{"compound": "CsYHgBr6", "space_group": "P312", "method": "PET-OMAD-S+D3(BJ) (machine-learned potential)", "remark": "doubtful: it relaxed to a cell whose proportions differ from the given one's by over 8%", "K0 [GPa]": 15}